Simulation summary

Within r2SCAN meta-GGA, rhombohedral Rh₂K₃O₆ (space group R3̄) is found to have a minimum rhodium–oxygen bond distance d_min of 1.98 Å and a minimum potassium–oxygen bond distance d_min of 2.63 Å.

tetragonal SnSc₄Se₃ (space group I4/mmm) was studied in r2SCAN meta-GGA, where its minimum scandium–selenium bond distance d_min equals 2.76 Å and its minimum scandium–tin bond distance d_min equals 2.79 Å.

Within r²SCAN+U, orthorhombic CoFr₂F₅ (space group Pmmm) is found to have a minimum cobalt–fluorine bond distance d_min of 1.89 Å and a minimum francium–fluorine bond distance d_min of 3.15 Å.

monoclinic IrMnGe₂ (space group P2₁) was studied in r2SCAN meta-GGA, where its minimum iridium–germanium bond distance d_min equals 2.44 Å and its minimum manganese–germanium bond distance d_min equals 2.44 Å.

Within r2SCAN meta-GGA, CrMn4Co10Si5 (space group R-3m) is found to have a minimum cobalt–silicon bond distance d_min of 2.41 Å, a minimum manganese–cobalt bond distance d_min of 2.41 Å and a minimum chromium–cobalt bond distance d_min of 2.42 Å.

Within r2SCAN meta-GGA, orthorhombic AlZnPt₂Ca₂ (space group Ibam) is found to have a minimum platinum–aluminum bond distance d_min of 2.50 Å, a minimum platinum–zinc bond distance d_min of 2.59 Å and a minimum calcium–platinum bond distance d_min of 3.11 Å.

monoclinic Zn₂CoTi (space group P2₁/m) was studied in r2SCAN meta-GGA, where its distance between nearest zinc atoms equals 2.51 Å and its minimum titanium–cobalt bond distance d_min equals 2.52 Å.

rhombohedral Cd₆NaF₁₂ (space group R3̄) was studied in r2SCAN meta-GGA, where its minimum cadmium–fluorine bond distance d_min equals 2.24 Å and its minimum sodium–fluorine bond distance d_min equals 2.26 Å.